Computed values

Within LDA on r2SCAN+rVV10 geometries, a free-standing brookite TiO<sub>2</sub> nanosheet with (210) faces and 4 cation layers (orientation given in the axes of a 9.2 × 5.4 × 5.1 Å cell, both faces clean) (remark: not checked against measurements; these methods wrongly put other TiO2 phases below rutile) is found to have a formation energy from the bulk rutile polymorph (P42/mnm) of 242.8 meV per cation and a bulk energy of the corresponding polymorph with respect to rutile (P42/mnm) of -31.7 meV per cation.